Calculated properties

Within r2SCAN+D4+SOC, MgHgZnCdTe4 (Cm) (-3% biaxial strain in the (010) plane, other dimensions held) is found to have a calculated electronic band gap of 0.98 eV. Within DFT-PBEsol, SrZrSO6 (P312, trigonal) is found to have a calculated electronic band gap of 2.33 eV.